{"compound": "gaseous GaC2H9N2 in the saturated vapor over solid Ga2(C2H7N2)2H4 (C2H7N2 has SMILES CN(C)[NH-])", "system": "molecular crystal, space group Cc, 2 formula units per primitive cell", "method": "rev-vdW-DF2", "remark": "this method missed its lab check on differences between like compounds; melting and decomposition are ignored; this method overstates metal-organics' vapor pressures, on average over tenfold; this functional's sublimation energies depend on the pseudopotentials", "mole fraction x at the 1 Torr vapor-pressure temperature": 2.4e-06}
{"compound": "gaseous Al2(NEt2)2(tBu)2Cl2 in the saturated vapor over solid Al2(NEt2)2(tBu)2Cl2", "system": "molecular crystal, space group P-1, 1 formula unit per primitive cell, hypothetical packing copied from the Ga analogue", "method": "rev-vdW-DF2", "remark": "this method missed its lab check on differences between like compounds; melting and decomposition are ignored; this method overstates metal-organics' vapor pressures, on average over tenfold; this functional's sublimation energies depend on the pseudopotentials", "mole fraction x at the 1 Torr vapor-pressure temperature": 1}
{"compound": "gaseous Al2(OtBu)6 in the saturated vapor over solid Al2(OtBu)6", "system": "molecular crystal, space group P-1, 1 formula unit per primitive cell, hypothetical packing copied from the In analogue, an ordered model of a disordered crystal", "method": "r²SCAN+rVV10//rev-vdW-DF2", "remark": "the same calculation in rev-vdW-DF2 missed its lab check on differences between like compounds; melting and decomposition are ignored", "mole fraction x at the 1 Torr vapor-pressure temperature": 1}
{"compound": "gaseous AlC2H8N in the saturated vapor over solid Al3(NMe2)3H6", "system": "molecular solid crystallizing in P21/c, primitive cell containing 4 formula units", "method": "r²SCAN-D4//rev-vdW-DF2", "remark": "the same calculation in rev-vdW-DF2 missed its lab check on differences between like compounds; melting and decomposition are ignored; this method overstates metal-organics' vapor pressures, on average over tenfold", "mole fraction x at the 1 Torr vapor-pressure temperature": 3.8e-10}
{"compound": "gaseous In2(C7H17N2O)2(Me)4 in the saturated vapor over solid In2(C7H17N2O)2(Me)4 (C7H17N2O has SMILES CN(C)CC([O-])CN(C)C)", "system": "molecular crystal, space group P-1, 1 formula unit per primitive cell, an ordered model of a disordered crystal", "method": "rev-vdW-DF2", "remark": "this method missed its lab check on differences between like compounds; melting and decomposition are ignored; this method overstates metal-organics' vapor pressures, on average over tenfold; a very soft mode may overstate the entropy and pressure; this functional's sublimation energies depend on the pseudopotentials", "mole fraction x at the 1 Torr vapor-pressure temperature": 0.91}
{"compound": "gaseous Mo2(O2CCF3)4 in the saturated vapor over solid Mo2(O2CCF3)4", "system": "molecular crystal, SG P1̄, 1 f.u./primitive cell", "method": "rev-vdW-DF2", "remark": "this method missed its lab check on differences between like compounds; melting and decomposition are ignored; this method overstates metal-organics' vapor pressures, on average over tenfold; a very soft mode may overstate the entropy and pressure; this functional's sublimation energies depend on the pseudopotentials", "mole fraction x at the 1 Torr vapor-pressure temperature": 1}
{"compound": "gaseous TiC6Cl2H14O2 in the saturated vapor over solid Ti2(OiPr)4Cl4", "system": "molecular solid crystallizing in P21/c, primitive cell containing 2 formula units", "method": "PBE0-D4//rev-vdW-DF2", "remark": "the same calculation in rev-vdW-DF2 missed its lab check on differences between like compounds; melting and decomposition are ignored; this method overstates metal-organics' vapor pressures, on average over tenfold; a very soft mode may overstate the entropy and pressure", "mole fraction x at the 1 Torr vapor-pressure temperature": 1}
{"compound": "gaseous InC4H12Sb in the saturated vapor over solid In3(C2H6Sb)3(Me)6 (C2H6Sb has SMILES [CH3][Sb-][CH3])", "system": "molecular solid crystallizing in P21/c, primitive cell containing 4 formula units", "method": "r²SCAN-D4//rev-vdW-DF2", "remark": "the same calculation in rev-vdW-DF2 missed its lab check on differences between like compounds; melting and decomposition are ignored; this method overstates metal-organics' vapor pressures, on average over tenfold; a very soft mode may overstate the entropy and pressure", "mole fraction x at the 1 Torr vapor-pressure temperature": 8.4e-05}
{"compound": "gaseous NbCl5 in the saturated vapor over solid Nb2Cl10", "system": "molecular solid crystallizing in C2/m, primitive cell containing 3 formula units", "method": "r²SCAN-D4//rev-vdW-DF2", "remark": "the same calculation in rev-vdW-DF2 missed its lab check on differences between like compounds; melting and decomposition are ignored", "mole fraction x at the 1 Torr vapor-pressure temperature": 1}
{"compound": "gaseous Rh2(C11H19N2)4 in the saturated vapor over solid Rh2(C11H19N2)4 (C11H19N2 has SMILES CC(C)(C)c1cc(C(C)(C)C)[n-]n1)", "system": "molecular solid crystallizing in C2/c, primitive cell containing 2 formula units", "method": "r²SCAN-D4//rev-vdW-DF2", "remark": "the same calculation in rev-vdW-DF2 missed its lab check on differences between like compounds; melting and decomposition are ignored; this method overstates metal-organics' vapor pressures, on average over tenfold", "mole fraction x at the 1 Torr vapor-pressure temperature": 1}
{"compound": "gaseous ZrC10H27N3Si in the saturated vapor over solid Zr2(C6H15NSi)2(NMe2)4 (C6H15NSi has SMILES CC(C)(C)[Si](C)(C)[N-2])", "system": "molecular crystal, space group P21/c, 2 formula units per primitive cell", "method": "r²SCAN+rVV10//rev-vdW-DF2", "remark": "the same calculation in rev-vdW-DF2 missed its lab check on differences between like compounds; melting and decomposition are ignored; a very soft mode may overstate the entropy and pressure", "mole fraction x at the 1 Torr vapor-pressure temperature": 1.2e-21}
{"compound": "gaseous AlCCl2H3O in the saturated vapor over solid Al3(OMe)3Cl6", "system": "molecular crystal, space group P21/c, 4 formula units per primitive cell", "method": "PBE0-D4//rev-vdW-DF2", "remark": "the same calculation in rev-vdW-DF2 missed its lab check on differences between like compounds; melting and decomposition are ignored; this method overstates metal-organics' vapor pressures, on average over tenfold", "mole fraction x at the 1 Torr vapor-pressure temperature": 7.1e-14}